Computed values

Compound  Case  Theory  Remark  IAO partial charge on C in the ground state [e]
N-incorporated SiO2 on the polar surfaces of 4H-SiC  C atom (bonded to 3 Si at 1.80 to 1.82 Å; 1.9 Å from the defect's centre; 3.4 Å into the 4H-SiC from the interface at the C face (000-1) of 4H-SiC) at interstitial H (charge -1; 2.1 Å into the 4H-SiC from the interface at the C face (000-1) of 4H-SiC) in a stack  DFT-HSE06  one small model of the interface  -1.21